Simulation summary

Calculations on Rh(111) in contact with brookite-structured TiO2(110) with r2SCAN+rVV10 yield an equilibrium interfacial distance d0 of 1.65 Å.